Compound, Space group, Functional, Remark, Result, experiment
Na3Dy4Cu24AuO32, Im-3, r2SCAN+U, 4f moments left out, largest atomic magnetic moment 0.60 μB; spontaneous magnetization 0.00 T; min(E_non-FM) − EFM -66 meV per magnetic atom, -
MnInCrS4, #74, r²SCAN, -, largest atomic magnetic moment 4.17 μB; spontaneous magnetization 0.00 T; min(E_non-FM) − EFM -12 meV per magnetic atom, -
NiMo2O7, #2, r2SCAN+U+rVV10, -, largest atomic magnetic moment 1.68 μB; spontaneous magnetization 0.00 T; min(E_non-FM) − EFM -8 meV per magnetic atom, -
CoZr2SnTe2, #115, r²SCAN, -, largest atomic magnetic moment 1.79 μB; spontaneous magnetization 0.00 T; absolute DOS spin polarization at EF 0.00 %; min(E_non-FM) − EFM -48 meV per magnetic atom, -
NiFeHfTi2Mo17S39, #1, r²SCAN, the magnetic order is undecided, largest atomic magnetic moment 3.27 μB; spontaneous magnetization 0.05 T; absolute DOS spin polarization at EF 27 %; min(E_non-FM) − EFM 0.1 meV per magnetic atom, -
HfV4O6, #62, r2SCAN+U, -, largest atomic magnetic moment 2.11 μB; spontaneous magnetization 0.00 T; min(E_non-FM) − EFM -465 meV per magnetic atom, -
NiTc2O8, #12, r2SCAN+U+rVV10, -, largest atomic magnetic moment 1.70 μB; spontaneous magnetization 0.00 T; min(E_non-FM) − EFM -1 meV per magnetic atom, -
ZnPt2O6, #136, r²SCAN, -, largest atomic magnetic moment 0.23 μB; spontaneous magnetization 0.00 T; absolute DOS spin polarization at EF 0.00 %; min(E_non-FM) − EFM -15.7 meV per magnetic atom, -
V9Mn8Fe2, #139, r²SCAN, -, largest atomic magnetic moment 2.68 μB; spontaneous magnetization 0.23 T; absolute DOS spin polarization at EF 2 %, -
Ba3SbTe, #156, r2SCAN+rVV10, -, largest atomic magnetic moment 0.07 μB; spontaneous magnetization 0.00 T; absolute DOS spin polarization at EF 0.00 %, -
Mg3MnNi5, #164, r²SCAN, the magnetic order is undecided, largest atomic magnetic moment 3.46 μB; spontaneous magnetization 0.00 T; absolute DOS spin polarization at EF 0.00 %; min(E_non-FM) − EFM -2 meV per magnetic atom, -
La2Cu6Ti7TaO24, #148, r²SCAN, the magnetic order is undecided, largest atomic magnetic moment 0.41 μB; spontaneous magnetization 0.08 T; absolute DOS spin polarization at EF 100 %; min(E_non-FM) − EFM 2 meV per magnetic atom, -
MnNiSn, Cmcm, r²SCAN, -, largest atomic magnetic moment 3.90 μB; spontaneous magnetization 0.00 T; absolute DOS spin polarization at EF 0.00 %; min(E_non-FM) − EFM -32 meV per magnetic atom, -
LiGdH2O, #62, r²SCAN, -, largest atomic magnetic moment 6.83 μB; spontaneous magnetization 0.00 T; min(E_non-FM) − EFM -4 meV per magnetic atom, -
cerium gallate, #62, r²SCAN, the magnetic order is undecided, largest atomic magnetic moment 0.94 μB; spontaneous magnetization 0.20 T; min(E_non-FM) − EFM 0.0 meV per magnetic atom, -
FeSi, P6/mmm, r²SCAN, -, largest atomic magnetic moment 1.67 μB; spontaneous magnetization 0.00 T; absolute DOS spin polarization at EF 0.00 %; min(E_non-FM) − EFM -22 meV per magnetic atom, "FeSi (phase not stated): saturation moment per atom = 0.1 μB (5 K, disordered alloy, per Fe atom, magnetisation measurements)"
TlCeSe2, #166, r²SCAN, the magnetic order is undecided, largest atomic magnetic moment 1.02 μB; spontaneous magnetization 0.00 T; min(E_non-FM) − EFM -1 meV per magnetic atom, -
Fe12Co9Ge2C6, Fm-3m, GGA-PBEsol, -, largest atomic magnetic moment 0.96 μB; spontaneous magnetization 0.44 T; absolute DOS spin polarization at EF 18 %; min(E_non-FM) − EFM 4 meV per magnetic atom, -
Zr3Fe5Al, #193, r²SCAN, -, largest atomic magnetic moment 2.64 μB; spontaneous magnetization 0.64 T; absolute DOS spin polarization at EF 10 %; min(E_non-FM) − EFM 50 meV per magnetic atom, -
Ti2Mn3Ge, #194, r²SCAN, the magnetic order is undecided, largest atomic magnetic moment 2.62 μB; spontaneous magnetization 0.14 T; absolute DOS spin polarization at EF 29 %, -
Ni5PdAl2, P4/mmm, r²SCAN, -, largest atomic magnetic moment 0.47 μB; spontaneous magnetization 0.21 T; absolute DOS spin polarization at EF 58 %; min(E_non-FM) − EFM 8 meV per magnetic atom, -
V3Mn5Si16, #139, r²SCAN, -, largest atomic magnetic moment 1.30 μB; spontaneous magnetization 0.00 T; absolute DOS spin polarization at EF 0.00 %; min(E_non-FM) − EFM -26 meV per magnetic atom, -
Ca2Y2Mn2O9, #150, HSE, the magnetic order is undecided, largest atomic magnetic moment 2.53 μB; spontaneous magnetization 0.13 T; min(E_non-FM) − EFM -3 meV per magnetic atom, -
NbCo4In, #216, r²SCAN, -, largest atomic magnetic moment 1.76 μB; spontaneous magnetization 0.89 T; absolute DOS spin polarization at EF 88 %; min(E_non-FM) − EFM 15.4 meV per magnetic atom, -
KLaO, P4/nmm, r²SCAN, -, largest atomic magnetic moment 0.07 μB; spontaneous magnetization 0.05 T; absolute DOS spin polarization at EF 26 %, -
Co5Rh6Si, #123, r²SCAN, -, largest atomic magnetic moment 2.32 μB; spontaneous magnetization 1.19 T; absolute DOS spin polarization at EF 68 %; min(E_non-FM) − EFM 85 meV per magnetic atom, -
CaCu3Co4O12, #204, r²SCAN, the magnetic order is undecided, largest atomic magnetic moment 0.16 μB; spontaneous magnetization 0.07 T; absolute DOS spin polarization at EF 97 %, -
Mn2Fe7Si3, Cmcm, r²SCAN, -, largest atomic magnetic moment 2.89 μB; spontaneous magnetization 1.87 T; absolute DOS spin polarization at EF 7 %; min(E_non-FM) − EFM 38 meV per magnetic atom, -
Ca36SnN12Te17, #5, r²SCAN, -, largest atomic magnetic moment 0.66 μB; spontaneous magnetization 0.00 T; min(E_non-FM) − EFM -3 meV per magnetic atom, -
MnIrGa2, I4/mmm, r²SCAN, -, largest atomic magnetic moment 3.65 μB; spontaneous magnetization 0.00 T; absolute DOS spin polarization at EF 0.00 %; min(E_non-FM) − EFM -207 meV per magnetic atom, -
Ni9IrPt2, #12, r²SCAN, -, largest atomic magnetic moment 0.90 μB; spontaneous magnetization 0.73 T; absolute DOS spin polarization at EF 69 %; min(E_non-FM) − EFM 53 meV per magnetic atom, -
Hf12Mo4N15, P4/mmm, r²SCAN, the magnetic order is undecided, largest atomic magnetic moment 0.19 μB; spontaneous magnetization 0.00 T; absolute DOS spin polarization at EF 0.00 %; min(E_non-FM) − EFM -1 meV per magnetic atom, -